Simulation summary

compound & symmetry & system & theory & cell volume per atom [A^3/atom] \\
\hline
Ga2W3Hf3 & R32, rhombohedral & (0001)-plane biaxial strain: +0.5% & GGA-PBE & 17.9 \\
Ba2SrTi3O9 & Amm2 & +1.2% biaxial strain in the (001) plane & MACE-MPA-0+D3(BJ) (machine-learned potential) & 13.0 \\